Simulation summary

[HSE06 ΔSCF] amorphous Al2O3 on amorphous InGaZnO4, O atom (bonded to 4 Al at 1.85 to 1.98 Å; 4.0 Å from the defect's centre; 1.1 Å into the amorphous Al2O3 from the interface) at an O vacancy (charge +2; 5.1 Å into the amorphous Al2O3 from the interface) in a stack (remark: atoms' shifts narrowly missed their lab check; one small model of the interface; includes a wider rearrangement of the stack; not converged with the cell's size): defect-induced shift in the O 1s binding energy of the same atom = 1.59 eV
[r2SCAN ΔSCF on r2SCAN+rVV10 geometries] α-cristobalite SiO2(101) with 4.9 single silanols per nm², O atom (in Cl3GeH2HfO3; bonded to Ge and Hf) of the adsorbed product of the step Ge-O-H* + HfCl4 → Ge-O-HfCl3* + HCl (earlier: GeCl4 binds at O-H and loses Cl as HCl, then H2O replaces the grafted group's Cl with OH, releasing HCl (three times)), coverage 0.61 per nm² (remark: not checked against measurements; the product may have lower forms): XPS chemical shift of O 1s vs. O bonded to 2 H in H2O(g) = -2.93 eV, initial-state part of BE(O 1s) − BE(1s of O bonded to 2 H in H2O gas) = 0.44 eV, final-state term of ΔBE(O 1s) vs. gas-phase H2O (reference O bonded to 2 H) = -3.37 eV
[r2SCAN ΔSCF] amorphous indium zinc oxide with an atomic In:Zn ratio of 1:5, O atom (neighbours Zn at 1.97 Å (which has 4 O), Zn at 2.04 Å (4 O), Zn at 2.11 Å (4 O), In at 2.11 Å (5 O)), defect-free, quenched sample 2 (remark: not checked against measurements; a learned potential made the glass): ΔBE(O 1s) relative to the O mean in the defect-free film = 0.56 eV
[PBEsol ΔSCF on r2SCAN geometries] β-N4Si3 (P6_3/m), C_{Si}-O_{N}, charge -1, on the N site with 3 Si at 1.73 to 1.74 Å, atom: O with 2 Si at 1.63 to 1.64 Å, part of the defect (remark: such values missed their lab check): O 1s core-level binding energy shift relative to substitutional O on the N site in charge state +1 = -2.43 eV
[HSE06 ΔSCF on r2SCAN geometries] a-In–Ga–Zn–O with cation ratio In:Ga:Zn = 4:2:3, hydroxyl's O at interstitial H (charge -1; with two electrons trapped on metals) (remark: a learned potential made the glass; without the cell's charged background, about 0.2 eV higher per unit of positive charge; most sites may ionize in a larger cell; some sites include a lasting rearrangement of the glass; most sites are probably less stable than at charge +1): avg. ΔBE(O 1s) (23 sites, vs. mean O BE of the defect-free film) = 1.08 eV, O 1s core-level shift (CLS) from the mean O 1s BE of the defect-free film, minimum across 23 sites = 0.51 eV, shift in O 1s core-electron binding energy (ΔCEBE) from the O average of the film without defects, maximum of 23 sites = 1.90 eV, O 1s core-level binding energy shift relative to the O average in the defect-free film, averaged over the 3 sites bonded to 1 Ga and 1 Zn = 1.29 eV, O 1s XPS binding-energy shift from the element's average in the defect-free film (mean over the 4 sites 2-fold coordinated by In) = 0.88 eV, O 1s core-level binding energy shift relative to the O average in the defect-free film, averaged over the 5 sites bonded to 2 In and 1 Zn = 0.98 eV
[r2SCAN ΔSCF] amorphous In-Ga-Zn oxide (In:Ga:Zn = 1:1:4), O atom (neighbours Ga at 1.83 Å (which has 4 O), Zn at 1.98 Å (4 O), In at 2.14 Å (5 O)), defect-free, quenched sample 3 (remark: not checked against measurements; a learned potential made the glass): ΔBE(O 1s) relative to the O mean in the defect-free film = -0.21 eV
[LAK ΔSCF on r2SCAN geometries] glassy InGaZnO4, O atom (neighbours Ga at 1.89 Å (which has 4 O), Ga at 2.04 Å (5 O), Zn at 2.08 Å (4 O), Zn at 2.16 Å (4 O); 3.71 Å from the defect) at an O vacancy (charge +2; the missing O was bonded to 1 Ga and 2 Zn; nearest metals Zn at 2.3 Å, Zn at 3.0 Å, Ga at 3.4 Å, Zn at 3.5 Å and Ga at 3.6 Å) (remark: not checked against measurements; a learned potential made the glass; includes a lasting rearrangement of the glass; without the cell's charged background, about 0.2 eV higher per unit of positive charge): ΔBE(O 1s) relative to the O mean in the defect-free film = 0.72 eV
[RPBE ΔSCF on r2SCAN+rVV10 geometries] p(2×1)-O/Mo(110) (0.5 ML, threefold hollow), O atom (in C5MoO5; bonded to C, and to Mo of the surface; O-C 1.18 Å, O-surface Mo 2.46 Å) of reacted Mo(CO)6 (split into C5MoO5 (on Mo and O) and CO (on Mo)), coverage 0.89 per nm² (remark: not checked against measurements; other products may be lower): core-level shift (CLS) of O 1s, after addition of the surface's pre-adsorption work function, with respect to O bound to C in the free hexacarbonylmolybdenum(0) molecule = -2.80 eV
[HSE06 ΔSCF on r2SCAN geometries] monoclinic HfO2 (P2_1/c), point defect Ti_{Hf}, charge 0, atom: O with 1 Ti at 1.89 Å and 2 Hf at 2.11 to 2.18 Å, 1.9 Å from the defect (remark: such values missed their lab check): ΔEB(O 1s) relative to the same site in the perfect lattice = 0.13 eV, O 1s binding energy minus its site-averaged value in the defect-free lattice = -0.12 eV
[PBEsol ΔSCF on r2SCAN geometries] a-HfO2/a-SiO2 capacitor with TiN(001) top and bottom electrodes and an extra 1.7 O atoms per nm², O atom (bonded to 4 Hf at 2.08 to 2.49 Å; 3.6 Å from the defect's centre; 4.1 Å into the amorphous HfO2 from the electrode's outer plane) at interstitial N (2.1 Å into the amorphous HfO2 from the electrode's outer plane) in a stack (remark: atoms' shifts narrowly missed their lab check; one small model of the interface; includes a wider rearrangement of the stack): defect-induced shift in the O 1s binding energy of the same atom = -0.43 eV, O 1s ΔBE, initial-state part (with defect minus without, same atom) = -0.33 eV, screening part of the defect-induced O 1s core-level shift (same atom, with vs. without the defect) = -0.10 eV
[PBEsol ΔSCF on HSE06 geometries] SiO2/Si(001) (model 2), O atom (bonded to 2 Si at 1.61 to 1.63 Å with an angle of 140°; 1.9 Å from the defect's centre; 0.3 Å into the amorphous SiO2 from the interface) at an O vacancy with added H (charge +1; 1.3 Å into the Si from the interface) in a stack (remark: atoms' shifts narrowly missed their lab check; one small model of the interface): defect-induced shift in the O 1s binding energy of the same atom = 0.59 eV, O 1s ΔBE, initial-state part (with defect minus without, same atom) = 0.87 eV, screening part of the defect-induced O 1s core-level shift (same atom, with vs. without the defect) = -0.28 eV
[PBEsol ΔSCF on r2SCAN geometries] ordered Hf0.5Zr0.5O2 (Pc), C_{O}-H_{i}, polar orthorhombic phase, Hf and Zr in alternate (001) planes, charge +1, on the O site with 2 Zr at 2.04 to 2.16 Å and 1 Hf at 2.13 Å, atom: O with 1 C at 1.55 Å, 2 Zr at 2.16 to 2.27 Å and 1 Hf at 2.34 Å, 1.5 Å from the defect (remark: such values missed their lab check): ΔEB(O 1s) relative to the same site in the perfect lattice = 1.69 eV, O 1s binding energy minus its site-averaged value in the defect-free lattice = 1.47 eV
[HSE06 ΔSCF on r2SCAN geometries] sapphire (Al2O3), Ga_{Al}-v_{O}, charge 0, atom: O with 3 Al at 1.83 to 1.93 Å and 1 Ga at 2.17 Å, 2.2 Å from the defect (remark: such values missed their lab check): O 1s BE shift vs. pristine crystal = -0.49 eV
[r2SCAN ΔSCF on r2SCAN+rVV10 geometries] clean RuAl(110) slab, O atom (bonded to C and Si, and to Al of the surface; one of 2 alike) of intact adsorbed Si(OEt)4, coverage 1.00 per nm² (remark: not checked against measurements; at best metastable, as a reacted form is lower): core-level O 1s binding-energy shift (relative to O bonded to C and Si in gaseous Si(OEt)4, after adding the adsorbate-free surface's work function) = -1.32 eV, initial-state part of the O 1s shift (relative to O bonded to C and Si in gaseous Si(OEt)4, after adding the adsorbate-free surface's work function) = 1.42 eV, final-state (screening) part of the O 1s shift (relative to O bonded to C and Si in gaseous Si(OEt)4, after adding the adsorbate-free surface's work function) = -2.74 eV
[LAK ΔSCF on r2SCAN geometries] amorphous indium zinc oxide with an atomic In:Zn ratio of 1:2, O atom (of a hydroxyl; neighbours In at 2.11 Å (which has 4 O), In at 2.18 Å (6 O); H at 0.992 Å; 0.99 Å from the defect) at an O vacancy holding two H (charge +2; as one H on metal and a hydroxyl; the missing O was bonded to 2 In and 2 Zn; nearest metals Zn at 1.9 Å, In at 2.0 Å, In at 2.3 Å, Zn at 3.0 Å and Zn at 3.5 Å) (remark: a learned potential made the glass; without the cell's charged background, about 0.2 eV higher per unit of positive charge): ΔBE(O 1s) relative to the O mean in the defect-free film = 1.26 eV
[HSE06 ΔSCF] monoclinic-phase (001) HfO2 on top of a-SiO2, O atom (bonded to 1 H at 0.96 Å and 3 Hf at 2.18 to 2.28 Å; bonded to the added H; 4.5 Å into the monoclinic HfO2 from the interface) at interstitial H (charge +1; 4.8 Å into the monoclinic HfO2 from the interface) in a stack (remark: atoms' shifts narrowly missed their lab check; one small model of the interface): O 1s XPS peak shift on the binding-energy scale, measured from the mean position inside the defect-free monoclinic-phase HfO2 = 2.33 eV
[PBEsol ΔSCF on r2SCAN geometries] cubic In2O3, point defect H_{i}, charge +1, atom: O with 1 H at 0.99 Å, 4 In at 2.24 to 2.68 Å and 1 O at 2.60 Å, 1.0 Å from the defect (remark: such values missed their lab check; r2SCAN's shift here is over 25% off that measured for like bonds): O 1s BE shift vs. pristine crystal = 2.02 eV
[r2SCAN ΔSCF on r2SCAN+rVV10 geometries] pristine tungsten (110) substrate, O atom (bonded to C and Hf, and to W of the surface; one of 3 alike) of intact adsorbed Hf(OMe)4, coverage 0.88 per nm² (remark: not checked against measurements): core-level O 1s binding-energy shift (relative to O bonded to C and Hf in gaseous Hf(OMe)4, after adding the adsorbate-free surface's work function) = -0.30 eV, initial-state part of the O 1s shift (relative to O bonded to C and Hf in gaseous Hf(OMe)4, after adding the adsorbate-free surface's work function) = 2.26 eV, final-state (screening) part of the O 1s shift (relative to O bonded to C and Hf in gaseous Hf(OMe)4, after adding the adsorbate-free surface's work function) = -2.56 eV
[r2SCAN ΔSCF] TiN(001)/m-HfO2(010)/TiN(001) stack, O atom (bonded to 1 Hf at 1.94 Å, 1 Ti at 2.00 Å and 1 Y at 2.10 Å; bonded to the added Y; 1.9 Å into the monoclinic HfO2(010) from the electrode's outer plane) at Y on Hf's site (2.8 Å into the monoclinic HfO2(010) from the electrode's outer plane) in a stack (remark: atoms' shifts narrowly missed their lab check; one small model of the interface; the stack has a lower, rebuilt form; the shift's zero is unsure by a few tenths of an eV): O 1s core-level shift relative to the mean binding energy 3 to 5.5 Å from the metal in defect-free monoclinic HfO2(010) = -0.90 eV
[r2SCAN ΔSCF] amorphous gallium zinc oxide with an atomic Ga:Zn ratio of 1:5, O atom (neighbours Zn at 1.89 Å (which has 3 O), Zn at 1.98 Å (4 O), Zn at 2.06 Å (4 O), Zn at 2.17 Å (3 O); 3.3 Å from the defect) at an O vacancy holding one H (charge -1; as H on metal; the missing O was bonded to 4 Zn; nearest metals Zn at 1.7 Å, Zn at 2.1 Å, Zn at 2.2 Å, Zn at 2.7 Å and Ga at 3.1 Å) (remark: not checked against measurements; a learned potential made the glass; it may ionize in a larger cell; metals trap two of the electrons, and in HSE06 such forms are almost never as stable as charge +1; without the cell's charged background, about 0.2 eV higher per unit of positive charge): ΔBE(O 1s) relative to the O mean in the defect-free film = -0.54 eV
[HSE06 ΔSCF] amorphous Al2O3 with an amorphous HfO2 overlayer, O atom (bonded to 2 Hf at 2.01 to 2.12 Å and 1 Al at 2.04 Å; 2.3 Å from the defect's centre; 1.0 Å into the amorphous HfO2 from the interface) at an O vacancy (charge 0; 1.0 Å into the amorphous Al2O3 from the interface) in a stack (remark: atoms' shifts narrowly missed their lab check; one small model of the interface): O 1s BE shift (reference: mean peak position inside the amorphous HfO2, defect absent) = -0.09 eV
[LAK ΔSCF on r2SCAN geometries] a-In–Ga–Zn–O with cation ratio In:Ga:Zn = 5:1:6, O atom (of a hydroxyl; neighbours Zn at 1.94 Å (which has 4 O), Zn at 2.22 Å (5 O), In at 2.26 Å (6 O); H at 0.991 Å; 0.99 Å from the defect) at interstitial H (charge +1; as a hydroxyl; nearest metals Zn at 2.2 Å, Zn at 2.3 Å, Zn at 2.4 Å, In at 2.8 Å and In at 2.9 Å) (remark: a learned potential made the glass; without the cell's charged background, about 0.2 eV higher per unit of positive charge): ΔBE(O 1s) relative to the O mean in the defect-free film = 1.48 eV
[HSE06 ΔSCF on r2SCAN geometries] amorphous In-Ga-Zn oxide (In:Ga:Zn = 2:1:1), O atom (of a hydroxyl; neighbours Ga at 1.95 Å (which has 5 O), Ga at 1.99 Å (6 O), Zn at 2.38 Å (5 O); H at 0.973 Å; 0.97 Å from the defect) at an O vacancy holding two H (charge +2; as one H on metal and a hydroxyl; the missing O was bonded to 4 In; nearest metals In at 2.0 Å, In at 2.3 Å, In at 2.4 Å, In at 2.7 Å and In at 3.6 Å) (remark: a learned potential made the glass; without the cell's charged background, about 0.2 eV higher per unit of positive charge): ΔBE(O 1s) relative to the O mean in the defect-free film = 2.13 eV
[LAK ΔSCF on r2SCAN geometries] a-In–Ga–Zn–O with cation ratio In:Ga:Zn = 1:1:2, O atom (neighbours Ga at 1.83 Å (which has 4 O), Ga at 1.84 Å (4 O), In at 2.21 Å (6 O)), defect-free, quenched sample 1 (remark: not checked against measurements; a learned potential made the glass): ΔBE(O 1s) relative to the O mean in the defect-free film = 0.49 eV